Relaxed structures from a DFT study of the reaction N-SiH(NH2)2* + NH3 → N-Si(NH2)3* + H2 (co-reactant's ligand exchange; following N-H* + SiH2Cl2 → N-SiH2Cl* + HCl and then N-SiH2Cl* + NH3 → N-SiH2(NH2)* + HCl and then N-SiH2(NH2)* + NH3 → N-SiH(NH2)2* + H2; the grafted Si is bonded to one NH of the surface) on β-Si3N4(0001) with 6.0 NH2 and 6.0 NH per nm²

They can include metastable forms, forms that only their symmetry keeps from distorting, and reference structures, such as a clean host or a free molecule. Many lattices were held, and may come from another functional. Learned potentials proposed many of the starting structures, and made any amorphous part.

A slab (48 H, 70 N and 46 Si atoms), relaxed in r2SCAN+rVV10 with the first 60 atoms held:
164
Lattice="13.1581 0 0 -6.5791 11.3953 0 0 0 25" pbc="T T F"
H 10.907 0.976 6
H 6.859 1.361 6
H 1.971 1.461 6
H 4.328 4.775 6
H 0.28 5.159 6
H 8.55 5.26 6
H -2.251 8.573 6
H 6.859 8.958 6
H 1.971 9.058 6
H 4.546 1.866 6.36
H -0.657 2.727 6.36
H 9.269 3.005 6.359
H -2.033 5.664 6.36
H 5.922 6.525 6.36
H 2.689 6.803 6.359
H 4.546 9.463 6.36
H -0.657 10.323 6.36
H -3.89 10.602 6.359
N 8.772 0 7.197
Si 10.487 0.212 7.197
Si 7.731 1.379 7.197
Si 1.52 2.207 7.197
N -0.203 2.392 7.197
N 4.609 2.426 7.197
N 8.752 2.779 7.197
N 2.193 3.798 7.197
Si 3.908 4.011 7.197
Si 1.152 5.177 7.197
Si 8.099 6.006 7.197
N -1.97 6.225 7.197
N 6.376 6.191 7.197
N 2.173 6.577 7.197
N -4.386 7.597 7.197
Si -2.672 7.809 7.197
Si 7.731 8.975 7.197
Si 1.52 9.804 7.197
N -0.203 9.989 7.197
N 4.609 10.023 7.197
N -4.406 10.375 7.197
N 4.386 0 8.649
N 10.985 1.02 8.649
N 1.97 1.372 8.649
N 6.783 1.406 8.649
Si 5.059 1.591 8.649
Si -1.152 2.42 8.649
Si 9.251 3.586 8.649
N -2.193 3.799 8.649
N 4.406 4.818 8.649
N 0.203 5.205 8.649
N 8.549 5.171 8.649
Si -1.52 5.389 8.649
Si 5.427 6.218 8.649
Si 2.672 7.384 8.649
N 4.386 7.597 8.649
N -2.173 8.617 8.649
N 1.97 8.969 8.649
N 6.782 9.003 8.649
Si 5.059 9.188 8.649
Si -1.152 10.017 8.649
Si -3.908 11.183 8.649
Si 10.493 0.201 10.102
Si 7.738 1.39 10.103
Si 1.505 2.208 10.101
N -0.219 2.392 10.093
N 4.62 2.413 10.095
N 8.76 2.792 10.095
N 2.193 3.799 10.132
Si 3.915 3.998 10.101
Si 1.159 5.188 10.101
Si 8.086 6.005 10.103
N -1.962 6.212 10.094
N 6.361 6.189 10.094
N 2.182 6.59 10.092
N -4.385 7.596 10.133
Si -2.664 7.798 10.102
Si 7.739 8.986 10.1
Si 1.505 9.803 10.103
N -0.219 9.988 10.093
N 4.618 10.01 10.094
N -4.399 10.389 10.094
N 2.193 11.393 10.133
N 4.385 0.003 11.643
N 10.99 1.003 11.555
N 1.95 1.376 11.555
N 6.799 1.42 11.558
Si 5.08 1.588 11.557
Si -1.164 2.409 11.554
Si 9.245 3.599 11.559
N -2.194 3.799 11.645
N 4.413 4.8 11.556
N 0.215 5.221 11.555
N 8.529 5.173 11.558
Si -1.506 5.386 11.555
Si 5.418 6.205 11.555
Si 2.67 7.399 11.551
N 4.388 7.596 11.646
N -2.168 8.601 11.555
N 1.947 8.968 11.558
N 6.795 9.015 11.555
Si 5.075 9.183 11.552
Si -1.164 10.009 11.553
Si -3.912 11.2 11.554
N -0.155 2.431 12.933
N 4.567 2.452 12.94
N 8.758 2.719 12.94
N 6.423 6.222 12.937
N -2.021 6.252 12.935
N 2.192 6.508 12.933
N -0.159 10.029 12.93
N 4.562 10.052 12.929
N -4.401 10.322 12.936
Si 10.48 0.232 13.023
Si 7.725 1.36 13.027
Si 1.537 2.208 13.018
Si 3.9 4.021 13.017
Si 1.144 5.154 13.015
Si 8.118 6.007 13.021
Si -2.681 7.826 13.019
Si 7.725 8.962 13.015
Si 1.532 9.812 13.02
N 2.196 3.796 13.183
N -4.388 7.599 13.186
N 2.197 11.39 13.189
H 4.153 1.818 13.624
H 9.513 2.668 13.627
H -0.493 3.112 13.615
H -2.44 5.618 13.618
H 2.977 6.412 13.581
H 6.078 6.893 13.623
H -3.64 10.272 13.615
H -0.499 10.705 13.616
H 4.216 9.426 13.65
H 1.771 7.916 14.267
N 10.929 1.132 14.426
N 6.725 1.283 14.429
N 2.098 1.375 14.423
N 4.337 4.938 14.42
N 0.143 5.1 14.42
N 8.679 5.175 14.425
N -2.238 8.729 14.423
N 1.97 8.906 14.422
N 6.723 8.923 14.435
H 1.793 0.419 14.55
H 11.913 1.361 14.49
H -0.528 5.847 14.54
H -1.256 8.939 14.549
H 6.067 2.032 14.59
H 8.387 4.216 14.557
H 5.322 5.126 14.556
H 6.117 9.727 14.558
H 10.627 0.655 15.27
H 7.202 1.002 15.275
H 2.022 1.906 15.281
H 3.898 4.622 15.275
H 0.639 4.911 15.282
H 8.627 5.704 15.285
H -2.656 8.397 15.282
H 7.267 8.76 15.275
Si 2.247 9.342 16.042
H 4.585 8.96 16.052
N 3.922 9.682 16.311
H 1.547 10.587 16.463
H 1.737 8.214 16.875
H 4.188 10.08 17.203

A slab (48 H, 70 N and 46 Si atoms), relaxed in r2SCAN+rVV10 with the first 60 atoms held:
164
Lattice="13.1581 0 0 -6.5791 11.3953 0 0 0 25" pbc="T T F"
H 10.907 0.976 6
H 6.859 1.361 6
H 1.971 1.461 6
H 4.328 4.775 6
H 0.28 5.159 6
H 8.55 5.26 6
H -2.251 8.573 6
H 6.859 8.958 6
H 1.971 9.058 6
H 4.546 1.866 6.36
H -0.657 2.727 6.36
H 9.269 3.005 6.359
H -2.033 5.664 6.36
H 5.922 6.525 6.36
H 2.689 6.803 6.359
H 4.546 9.463 6.36
H -0.657 10.323 6.36
H -3.89 10.602 6.359
N 8.772 0 7.197
Si 10.487 0.212 7.197
Si 7.731 1.379 7.197
Si 1.52 2.207 7.197
N -0.203 2.392 7.197
N 4.609 2.426 7.197
N 8.752 2.779 7.197
N 2.193 3.798 7.197
Si 3.908 4.011 7.197
Si 1.152 5.177 7.197
Si 8.099 6.006 7.197
N -1.97 6.225 7.197
N 6.376 6.191 7.197
N 2.173 6.577 7.197
N -4.386 7.597 7.197
Si -2.672 7.809 7.197
Si 7.731 8.975 7.197
Si 1.52 9.804 7.197
N -0.203 9.989 7.197
N 4.609 10.023 7.197
N -4.406 10.375 7.197
N 4.386 0 8.649
N 10.985 1.02 8.649
N 1.97 1.372 8.649
N 6.783 1.406 8.649
Si 5.059 1.591 8.649
Si -1.152 2.42 8.649
Si 9.251 3.586 8.649
N -2.193 3.799 8.649
N 4.406 4.818 8.649
N 0.203 5.205 8.649
N 8.549 5.171 8.649
Si -1.52 5.389 8.649
Si 5.427 6.218 8.649
Si 2.672 7.384 8.649
N 4.386 7.597 8.649
N -2.173 8.617 8.649
N 1.97 8.969 8.649
N 6.782 9.003 8.649
Si 5.059 9.188 8.649
Si -1.152 10.017 8.649
Si -3.908 11.183 8.649
N 8.772 0 10.134
Si 10.494 0.2 10.103
Si 7.738 1.391 10.103
Si 1.505 2.208 10.101
N -0.219 2.392 10.094
N 4.617 2.413 10.094
N 8.76 2.792 10.095
N 2.194 3.799 10.133
Si 3.915 3.999 10.101
Si 1.159 5.189 10.101
Si 8.086 6.006 10.101
N -1.96 6.213 10.094
N 6.361 6.189 10.093
N 2.183 6.59 10.093
N -4.386 7.597 10.13
Si -2.665 7.798 10.103
Si 7.738 8.987 10.101
Si 1.506 9.804 10.101
N -0.218 9.989 10.092
N 4.617 10.009 10.095
N -4.4 10.39 10.093
Si -1.167 10.006 11.55
N 4.382 0.001 11.642
N 10.994 1.001 11.557
N 1.95 1.377 11.556
N 6.793 1.422 11.559
Si 5.072 1.586 11.555
Si -1.163 2.409 11.556
Si 9.249 3.603 11.555
N -2.19 3.801 11.645
N 4.416 4.797 11.557
N 0.218 5.222 11.556
N 8.533 5.175 11.555
Si -1.503 5.389 11.557
Si 5.421 6.204 11.556
Si 2.672 7.399 11.552
N 4.389 7.595 11.646
N -2.17 8.601 11.555
N 1.953 8.97 11.555
N 6.795 9.019 11.556
Si 5.076 9.183 11.556
Si -3.915 11.199 11.555
N -0.157 2.426 12.938
N 4.559 2.444 12.941
N 8.764 2.722 12.935
N 6.428 6.221 12.936
N -2.01 6.257 12.937
N 2.192 6.515 12.938
N -0.157 10.025 12.922
N 4.555 10.047 12.937
N -4.405 10.325 12.938
Si 10.478 0.229 13.022
Si 7.727 1.366 13.017
Si 1.536 2.21 13.018
Si 3.9 4.02 13.018
Si 1.147 5.16 13.018
Si 8.123 6.011 13.018
Si -2.674 7.83 13.026
Si 7.725 8.961 13.018
Si 1.535 9.813 13.012
N 8.772 0.002 13.181
N 2.196 3.797 13.181
N -4.383 7.601 13.179
H 4.118 1.812 13.613
H 9.527 2.666 13.612
H -0.496 3.108 13.619
H -2.421 5.626 13.626
H 2.973 6.426 13.593
H 6.09 6.904 13.615
H 4.169 9.414 13.636
H -3.641 10.272 13.614
H -0.53 10.644 13.638
H 1.803 7.953 14.312
N 10.916 1.134 14.425
N 2.101 1.376 14.422
N 4.342 4.93 14.418
N 0.148 5.1 14.425
N 8.686 5.175 14.42
N -2.257 8.73 14.436
N 2.004 8.948 14.431
N 6.721 8.89 14.423
H 1.793 0.421 14.549
N 6.745 1.338 14.453
H 11.896 1.353 14.544
H 6.051 2.077 14.491
H 8.387 4.217 14.545
H 5.321 5.148 14.545
H -0.511 5.856 14.558
H 6.066 9.647 14.57
H -1.292 8.915 14.682
H 10.51 0.771 15.279
H 7.33 1.374 15.284
H 2.028 1.907 15.281
H 3.913 4.619 15.28
H 0.65 4.9 15.281
H 8.632 5.699 15.283
H -2.778 8.461 15.261
H 7.212 8.659 15.277
H -0.165 10.857 15.874
Si 1.809 9.533 16.028
H 2.801 10.628 16.239
N 0.193 10.039 16.359
H 2.1 8.449 17
H -0.131 10.032 17.316

A slab (48 H, 70 N and 46 Si atoms), relaxed in r2SCAN+rVV10 with the first 60 atoms held:
164
Lattice="13.1581 0 0 -6.5791 11.3953 0 0 0 25" pbc="T T F"
H 10.907 0.976 6
H 6.859 1.361 6
H 1.971 1.461 6
H 4.328 4.775 6
H 0.28 5.159 6
H 8.55 5.26 6
H -2.251 8.573 6
H 6.859 8.958 6
H 1.971 9.058 6
H 4.546 1.866 6.36
H -0.657 2.727 6.36
H 9.269 3.005 6.359
H -2.033 5.664 6.36
H 5.922 6.525 6.36
H 2.689 6.803 6.359
H 4.546 9.463 6.36
H -0.657 10.323 6.36
H -3.89 10.602 6.359
N 8.772 0 7.197
Si 10.487 0.212 7.197
Si 7.731 1.379 7.197
Si 1.52 2.207 7.197
N -0.203 2.392 7.197
N 4.609 2.426 7.197
N 8.752 2.779 7.197
N 2.193 3.798 7.197
Si 3.908 4.011 7.197
Si 1.152 5.177 7.197
Si 8.099 6.006 7.197
N -1.97 6.225 7.197
N 6.376 6.191 7.197
N 2.173 6.577 7.197
N -4.386 7.597 7.197
Si -2.672 7.809 7.197
Si 7.731 8.975 7.197
Si 1.52 9.804 7.197
N -0.203 9.989 7.197
N 4.609 10.023 7.197
N -4.406 10.375 7.197
N 4.386 0 8.649
N 10.985 1.02 8.649
N 1.97 1.372 8.649
N 6.783 1.406 8.649
Si 5.059 1.591 8.649
Si -1.152 2.42 8.649
Si 9.251 3.586 8.649
N -2.193 3.799 8.649
N 4.406 4.818 8.649
N 0.203 5.205 8.649
N 8.549 5.171 8.649
Si -1.52 5.389 8.649
Si 5.427 6.218 8.649
Si 2.672 7.384 8.649
N 4.386 7.597 8.649
N -2.173 8.617 8.649
N 1.97 8.969 8.649
N 6.782 9.003 8.649
Si 5.059 9.188 8.649
Si -1.152 10.017 8.649
Si -3.908 11.183 8.649
Si 10.492 0.201 10.101
Si 7.739 1.389 10.102
Si 1.505 2.208 10.102
N -0.219 2.392 10.094
N 4.618 2.413 10.094
N 8.76 2.792 10.094
N 2.193 3.799 10.132
Si 3.915 3.998 10.101
Si 1.159 5.189 10.102
Si 8.086 6.006 10.102
N -1.961 6.212 10.094
N 6.361 6.191 10.094
N 2.182 6.591 10.093
N -4.386 7.597 10.132
Si -2.664 7.797 10.102
Si 7.74 8.987 10.1
Si 1.505 9.802 10.105
N -0.219 9.988 10.093
N 4.618 10.01 10.093
N -4.4 10.39 10.094
N 2.193 11.393 10.131
Si 5.077 9.184 11.55
N 4.384 0.002 11.641
N 10.993 1.001 11.555
N 1.95 1.376 11.556
N 6.796 1.42 11.555
Si 5.078 1.587 11.555
Si -1.163 2.408 11.557
Si 9.245 3.601 11.556
N -2.193 3.798 11.646
N 4.414 4.798 11.555
N 0.216 5.222 11.557
N 8.531 5.175 11.557
Si -1.506 5.385 11.556
Si 5.417 6.205 11.555
Si 2.669 7.401 11.552
N 4.387 7.598 11.648
N -2.169 8.601 11.556
N 1.944 8.969 11.564
N 6.795 9.017 11.555
Si -1.166 10.008 11.553
Si -3.912 11.201 11.555
N -0.156 2.424 12.938
N 4.57 2.45 12.938
N 8.752 2.724 12.937
N 6.425 6.224 12.934
N -2.021 6.251 12.935
N 2.198 6.507 12.935
N -0.165 10.029 12.932
N 4.562 10.052 12.931
N -4.401 10.322 12.937
Si 10.474 0.232 13.018
Si 7.722 1.362 13.021
Si 1.538 2.208 13.02
Si 3.903 4.018 13.019
Si 1.147 5.155 13.017
Si 8.119 6.007 13.02
Si -2.68 7.826 13.02
Si 7.727 8.961 13.014
Si 1.525 9.816 13.028
N 8.773 -0.001 13.172
N 2.197 3.796 13.182
N -4.387 7.599 13.188
H 4.159 1.817 13.626
H 9.508 2.678 13.622
H -0.497 3.099 13.623
H -2.437 5.617 13.62
H 2.987 6.403 13.58
H 6.074 6.885 13.627
H 4.167 9.407 13.611
H -3.639 10.272 13.615
H -0.51 10.699 13.621
H 1.833 7.915 14.237
N 10.913 1.127 14.424
N 6.733 1.281 14.432
N 2.103 1.376 14.424
N 4.342 4.933 14.413
N 0.146 5.106 14.423
N 8.677 5.175 14.426
N -2.237 8.726 14.426
N 1.977 8.913 14.422
N 6.72 8.932 14.436
H -0.524 5.855 14.536
H 6.133 9.753 14.539
H 1.799 0.422 14.558
H 11.891 1.345 14.56
H 6.076 2.03 14.602
H 8.373 4.219 14.559
H 5.319 5.139 14.566
H -1.254 8.929 14.559
H 10.475 0.801 15.277
H 7.223 1.004 15.273
H 2.046 1.91 15.281
H 3.866 4.692 15.272
H 0.649 4.935 15.285
H 8.624 5.706 15.284
H -2.66 8.394 15.283
H 7.27 8.791 15.277
H 4.699 8.411 15.712
Si 2.458 9.261 16.017
H 2.517 10.749 16.134
N 3.916 8.425 16.355
H 1.511 8.79 17.067
H 4.209 8.241 17.302

A slab (48 H, 70 N and 46 Si atoms), relaxed in r2SCAN+rVV10 with the first 60 atoms held:
164
Lattice="13.1581 0 0 -6.5791 11.3953 0 0 0 25" pbc="T T F"
H 10.907 0.976 6
H 6.859 1.361 6
H 1.971 1.461 6
H 4.328 4.775 6
H 0.28 5.159 6
H 8.55 5.26 6
H -2.251 8.573 6
H 6.859 8.958 6
H 1.971 9.058 6
H 4.546 1.866 6.36
H -0.657 2.727 6.36
H 9.268 3.005 6.359
H -2.033 5.664 6.36
H 5.922 6.525 6.36
H 2.69 6.803 6.359
H 4.546 9.463 6.36
H -0.657 10.323 6.36
H -3.89 10.602 6.359
N 8.772 0 7.197
Si 10.487 0.212 7.197
Si 7.731 1.378 7.197
Si 1.52 2.207 7.197
N -0.203 2.392 7.197
N 4.609 2.426 7.197
N 8.752 2.779 7.197
N 2.193 3.798 7.197
Si 3.908 4.011 7.197
Si 1.152 5.177 7.197
Si 8.099 6.006 7.197
N -1.97 6.225 7.197
N 6.376 6.19 7.197
N 2.173 6.577 7.197
N -4.386 7.597 7.197
Si -2.672 7.809 7.197
Si 7.731 8.975 7.197
Si 1.52 9.804 7.197
N -0.203 9.989 7.197
N 4.609 10.023 7.197
N -4.406 10.375 7.197
N 4.386 0 8.649
N 10.985 1.02 8.649
N 1.97 1.372 8.649
N 6.782 1.406 8.649
Si 5.059 1.591 8.649
Si -1.152 2.42 8.649
Si 9.251 3.586 8.649
N -2.193 3.798 8.649
N 4.406 4.818 8.649
N 0.203 5.205 8.649
N 8.549 5.171 8.649
Si -1.52 5.39 8.649
Si 5.427 6.218 8.649
Si 2.672 7.384 8.649
N 4.386 7.597 8.649
N -2.173 8.617 8.649
N 1.97 8.969 8.649
N 6.782 9.003 8.649
Si 5.059 9.188 8.649
Si -1.152 10.017 8.649
Si -3.908 11.183 8.649
Si 10.492 0.201 10.101
Si 7.738 1.389 10.103
Si 1.505 2.208 10.102
N -0.22 2.392 10.095
N 4.618 2.413 10.095
N 8.76 2.791 10.094
N 2.192 3.799 10.132
Si 3.914 3.998 10.101
Si 1.158 5.189 10.102
Si 8.086 6.006 10.102
N -1.962 6.212 10.094
N 6.361 6.191 10.094
N 2.182 6.59 10.094
N -4.386 7.597 10.132
Si -2.665 7.797 10.102
Si 7.739 8.988 10.102
Si 1.505 9.803 10.103
N -0.219 9.988 10.093
N 4.617 10.01 10.095
N -4.399 10.39 10.095
N 2.193 11.393 10.132
N 4.384 0.003 11.643
N 10.99 1.001 11.555
N 1.951 1.376 11.556
N 6.798 1.419 11.555
Si 5.08 1.588 11.556
Si -1.164 2.407 11.556
Si 9.244 3.599 11.557
N 10.963 3.797 11.647
N 4.411 4.802 11.555
N 0.215 5.223 11.556
N 8.531 5.175 11.556
Si -1.507 5.384 11.555
Si 5.418 6.206 11.554
Si 2.67 7.4 11.553
N 4.388 7.599 11.648
N -2.168 8.6 11.556
N 1.945 8.968 11.561
N 6.796 9.018 11.557
Si 5.077 9.186 11.554
Si -1.167 10.009 11.552
Si -3.912 11.2 11.555
N -0.156 2.424 12.935
N 4.568 2.455 12.936
N 8.747 2.726 12.937
N -2.022 6.249 12.936
N 6.423 6.222 12.936
N 2.194 6.511 12.939
N -0.165 10.029 12.932
N 4.562 10.055 12.934
N -4.402 10.322 12.938
Si 10.473 0.234 13.021
Si 7.717 1.365 13.029
Si 1.538 2.209 13.019
Si 3.901 4.021 13.016
Si 1.145 5.157 13.016
Si 8.117 6.007 13.019
Si -2.683 7.823 13.017
Si 7.725 8.962 13.02
Si 1.526 9.816 13.019
N 2.195 3.798 13.182
N -4.387 7.598 13.186
N 2.192 11.394 13.182
H 4.172 1.821 13.63
H 9.502 2.68 13.624
H -0.497 3.1 13.62
H -2.445 5.615 13.616
H 2.986 6.4 13.579
H 6.083 6.903 13.616
H 4.204 9.416 13.64
H -3.644 10.277 13.62
H -0.501 10.721 13.605
H 1.845 7.921 14.281
N 10.91 1.146 14.417
N 6.732 1.277 14.43
N 2.098 1.375 14.425
N 4.336 4.937 14.417
N 0.144 5.101 14.422
N 8.676 5.174 14.426
N -2.226 8.722 14.423
N 1.97 8.924 14.431
N 6.72 8.896 14.427
H 5.317 5.144 14.55
H -0.53 5.846 14.537
H -1.238 8.92 14.522
H 1.785 0.422 14.55
H 11.891 1.351 14.552
H 6.084 2.018 14.647
H 8.368 4.219 14.558
H 6.082 9.666 14.581
H 7.146 0.835 15.245
H 10.474 0.824 15.272
H 2.016 1.907 15.282
H 3.9 4.628 15.276
H 0.645 4.922 15.283
H 8.612 5.707 15.283
H -2.622 8.365 15.284
H 7.217 8.661 15.277
Si 2.322 9.4 16.023
H 3.606 10.142 16.177
N 1.145 10.513 16.634
H 0.177 10.219 16.652
H 2.444 8.137 16.807
H 1.364 11.006 17.49

A slab (49 H, 71 N and 46 Si atoms), relaxed in r2SCAN+rVV10 with the first 60 atoms held:
166
Lattice="13.1581 0 0 -6.5791 11.3953 0 0 0 25" pbc="T T F"
H 10.907 0.976 6
H 6.859 1.361 6
H 1.971 1.461 6
H 4.328 4.775 6
H 0.28 5.159 6
H 8.55 5.26 6
H -2.251 8.573 6
H 6.859 8.958 6
H 1.971 9.058 6
H 4.546 1.866 6.36
H -0.657 2.727 6.36
H 9.268 3.005 6.359
H -2.033 5.664 6.36
H 5.922 6.525 6.36
H 2.69 6.803 6.359
H 4.546 9.463 6.36
H -0.657 10.323 6.36
H -3.89 10.602 6.359
N 8.772 0 7.197
Si 10.487 0.212 7.197
Si 7.731 1.378 7.197
Si 1.52 2.207 7.197
N -0.203 2.392 7.197
N 4.609 2.426 7.197
N 8.752 2.779 7.197
N 2.193 3.798 7.197
Si 3.908 4.011 7.197
Si 1.152 5.177 7.197
Si 8.099 6.006 7.197
N -1.97 6.225 7.197
N 6.376 6.19 7.197
N 2.173 6.577 7.197
N -4.386 7.597 7.197
Si -2.672 7.809 7.197
Si 7.731 8.975 7.197
Si 1.52 9.804 7.197
N -0.203 9.989 7.197
N 4.609 10.023 7.197
N -4.406 10.375 7.197
N 4.386 0 8.649
N 10.985 1.02 8.649
N 1.97 1.372 8.649
N 6.782 1.406 8.649
Si 5.059 1.591 8.649
Si -1.152 2.42 8.649
Si 9.251 3.586 8.649
N -2.193 3.798 8.649
N 4.406 4.818 8.649
N 0.203 5.205 8.649
N 8.549 5.171 8.649
Si -1.52 5.39 8.649
Si 5.427 6.218 8.649
Si 2.672 7.384 8.649
N 4.386 7.597 8.649
N -2.173 8.617 8.649
N 1.97 8.969 8.649
N 6.782 9.003 8.649
Si 5.059 9.188 8.649
Si -1.152 10.017 8.649
Si -3.908 11.183 8.649
Si 10.494 0.2 10.104
Si 7.739 1.386 10.102
Si 1.504 2.207 10.103
N -0.221 2.391 10.097
N 4.618 2.414 10.095
N 8.76 2.79 10.093
N 2.193 3.798 10.132
Si 3.914 3.998 10.102
Si 1.16 5.189 10.101
Si 8.086 6.008 10.1
N -1.962 6.211 10.095
N 6.361 6.189 10.094
N 2.182 6.591 10.094
N -4.385 7.598 10.131
Si -2.664 7.798 10.102
Si 7.739 8.988 10.101
Si 1.505 9.802 10.107
N -0.219 9.989 10.092
N 4.619 10.01 10.096
N -4.4 10.39 10.094
N 2.194 11.392 10.132
Si 9.244 3.603 11.549
Si -1.166 10.012 11.55
N 4.383 0.005 11.638
N 10.99 0.998 11.562
N 1.946 1.374 11.557
N 6.798 1.419 11.555
Si 5.08 1.589 11.556
Si -1.165 2.404 11.56
N 4.413 4.799 11.556
N 0.216 5.219 11.556
N 8.534 5.178 11.553
Si -1.505 5.384 11.555
Si 5.417 6.204 11.555
Si 2.669 7.402 11.554
N 4.388 7.596 11.646
N -2.166 8.601 11.555
N 1.942 8.968 11.566
N 6.798 9.013 11.556
Si 5.078 9.183 11.554
Si -3.912 11.201 11.554
N 10.964 3.797 11.651
N -0.16 2.43 12.945
N 4.573 2.452 12.939
N 8.739 2.729 12.928
N -2.019 6.249 12.935
N 6.424 6.221 12.936
N 2.197 6.505 12.934
N -0.166 10.04 12.927
N 4.57 10.052 12.932
N -4.397 10.32 12.935
Si 10.471 0.221 13.03
Si 7.718 1.358 13.026
Si 1.537 2.205 13.022
Si 3.902 4.018 13.019
Si 1.149 5.154 13.014
Si 8.118 6.009 13.016
Si -2.677 7.825 13.017
Si 7.73 8.96 13.017
Si 1.523 9.809 13.035
N 2.196 3.793 13.182
N -4.382 7.596 13.185
N 2.192 11.393 13.178
H 4.175 1.818 13.633
H 9.458 2.776 13.643
H -0.469 3.152 13.6
H -2.433 5.616 13.62
H 2.981 6.409 13.585
H 6.083 6.897 13.62
H -3.64 10.279 13.619
H -0.511 10.717 13.609
H 4.25 9.426 13.667
H 1.804 7.914 14.269
N 6.754 1.287 14.444
N 2.1 1.369 14.426
N 4.336 4.933 14.419
N 0.143 5.095 14.419
N 8.666 5.17 14.429
N -2.22 8.722 14.424
N 1.935 8.912 14.44
N 6.732 8.906 14.432
N 10.961 0.985 14.494
H 11.84 1.481 14.528
H -0.518 5.853 14.533
H -1.231 8.913 14.528
H 1.779 0.418 14.551
H 8.282 4.247 14.585
H 5.316 5.14 14.557
H 6.106 9.69 14.569
H 6.105 2.029 14.658
H 10.268 1.357 15.125
H 7.212 0.887 15.258
H 2.014 1.9 15.283
H 3.894 4.632 15.278
H 0.652 4.927 15.278
H 8.613 5.727 15.273
H -2.618 8.367 15.284
H 7.257 8.716 15.277
H 4.281 10.702 15.907
Si 2.368 9.295 16.051
N 3.943 9.873 16.394
H 4.675 9.182 16.47
H 0.321 10.419 16.458
N 1.315 10.553 16.597
H 2.27 8.003 16.789
H 1.485 10.916 17.526

A slab (49 H, 71 N and 46 Si atoms), relaxed in r2SCAN+rVV10 with the first 60 atoms held:
166
Lattice="13.1581 0 0 -6.5791 11.3953 0 0 0 25" pbc="T T F"
H 10.907 0.976 6
H 6.859 1.361 6
H 1.971 1.461 6
H 4.328 4.775 6
H 0.28 5.159 6
H 8.55 5.26 6
H -2.251 8.573 6
H 6.859 8.958 6
H 1.971 9.058 6
H 4.546 1.866 6.36
H -0.657 2.727 6.36
H 9.268 3.005 6.359
H -2.033 5.664 6.36
H 5.922 6.525 6.36
H 2.69 6.803 6.359
H 4.546 9.463 6.36
H -0.657 10.323 6.36
H -3.89 10.602 6.359
N 8.772 0 7.197
Si 10.487 0.212 7.197
Si 7.731 1.378 7.197
Si 1.52 2.207 7.197
N -0.203 2.392 7.197
N 4.609 2.426 7.197
N 8.752 2.779 7.197
N 2.193 3.798 7.197
Si 3.908 4.011 7.197
Si 1.152 5.177 7.197
Si 8.099 6.006 7.197
N -1.97 6.225 7.197
N 6.376 6.19 7.197
N 2.173 6.577 7.197
N -4.386 7.597 7.197
Si -2.672 7.809 7.197
Si 7.731 8.975 7.197
Si 1.52 9.804 7.197
N -0.203 9.989 7.197
N 4.609 10.023 7.197
N -4.406 10.375 7.197
N 4.386 0 8.649
N 10.985 1.02 8.649
N 1.97 1.372 8.649
N 6.782 1.406 8.649
Si 5.059 1.591 8.649
Si -1.152 2.42 8.649
Si 9.251 3.586 8.649
N -2.193 3.798 8.649
N 4.406 4.818 8.649
N 0.203 5.205 8.649
N 8.549 5.171 8.649
Si -1.52 5.39 8.649
Si 5.427 6.218 8.649
Si 2.672 7.384 8.649
N 4.386 7.597 8.649
N -2.173 8.617 8.649
N 1.97 8.969 8.649
N 6.782 9.003 8.649
Si 5.059 9.188 8.649
Si -1.152 10.017 8.649
Si -3.908 11.183 8.649
Si 10.493 0.2 10.103
Si 7.738 1.39 10.102
Si 1.505 2.208 10.102
N -0.219 2.392 10.095
N 4.616 2.413 10.094
N 8.759 2.792 10.094
N 2.193 3.799 10.133
Si 3.914 3.999 10.102
Si 1.159 5.189 10.102
Si 8.086 6.006 10.102
N -1.961 6.213 10.094
N 6.361 6.189 10.094
N 2.183 6.589 10.093
N -4.386 7.598 10.133
Si -2.665 7.798 10.102
Si 7.737 8.988 10.102
Si 1.506 9.803 10.104
N -0.219 9.989 10.094
N 4.617 10.009 10.095
N -4.401 10.39 10.094
N 2.193 11.394 10.132
N 4.382 0.001 11.642
N 10.994 0.999 11.556
N 1.949 1.376 11.556
N 6.792 1.424 11.558
Si 5.073 1.586 11.554
Si -1.163 2.407 11.557
Si 9.25 3.603 11.554
N -2.19 3.799 11.643
N 4.416 4.796 11.557
N 0.218 5.223 11.557
N 8.533 5.175 11.556
Si -1.503 5.386 11.555
Si 5.419 6.205 11.556
Si 2.671 7.398 11.552
N 4.389 7.596 11.647
N -2.168 8.601 11.555
N 1.947 8.967 11.56
N 6.795 9.02 11.557
Si 5.074 9.184 11.557
Si -1.165 10.009 11.552
Si -3.914 11.2 11.554
N -0.159 2.422 12.939
N 4.561 2.442 12.942
N 8.766 2.724 12.934
N 6.426 6.223 12.937
N -2.016 6.252 12.936
N 2.2 6.507 12.936
N -0.161 10.032 12.93
N 4.553 10.047 12.94
N -4.401 10.322 12.937
Si 10.474 0.232 13.023
Si 7.729 1.368 13.014
Si 1.534 2.207 13.02
Si 3.9 4.017 13.018
Si 1.147 5.156 13.018
Si 8.121 6.008 13.019
Si -2.678 7.825 13.018
Si 7.727 8.96 13.016
Si 1.533 9.814 13.022
N 8.769 0.002 13.167
N 2.196 3.794 13.182
N -4.384 7.599 13.184
H 4.124 1.81 13.615
H 9.532 2.658 13.608
H -0.501 3.095 13.626
H -2.434 5.62 13.62
H 2.988 6.403 13.581
H 6.087 6.904 13.618
H 4.143 9.412 13.625
H -3.639 10.272 13.615
H -0.519 10.676 13.632
H 1.857 7.929 14.247
N 10.889 1.132 14.432
N 2.101 1.373 14.424
N 4.343 4.929 14.418
N 0.146 5.103 14.424
N 8.684 5.173 14.421
N -2.237 8.724 14.428
N 2 8.927 14.428
N 6.719 8.903 14.424
H 1.789 0.419 14.55
N 6.757 1.349 14.457
H 6.065 2.09 14.498
H 8.395 4.211 14.539
H 5.323 5.143 14.543
H -0.521 5.856 14.537
H 6.069 9.671 14.533
H 11.864 1.348 14.586
H -1.256 8.92 14.581
H 10.439 0.757 15.263
H 7.354 1.391 15.279
H 2.026 1.904 15.282
H 3.915 4.617 15.28
H 0.653 4.934 15.284
H 8.611 5.694 15.285
H -2.683 8.396 15.275
H 7.225 8.721 15.282
H -0.045 10.972 15.909
Si 1.722 9.358 16.066
H 3.951 10.098 16.337
N 0.277 10.191 16.473
N 3.009 10.408 16.54
H 1.647 8.078 16.827
H -0.507 9.654 16.813
H 2.965 10.788 17.476
